First-principles data

We ran DFT (PBEsol) on interstitial N at the (10 -6 -4 1)/(8 -6 -2 -9) asymmetric grain boundary (70°) of hcp Ru (site ranked 16 of 130 from the most stable by a learned potential, 0.99 solute atoms per nm²) (remark: not checked against measurements) and found that its segregation energy E_seg, referenced to the lowest-energy site in bulk Ru (negative means segregation is favorable) is -1.59 eV.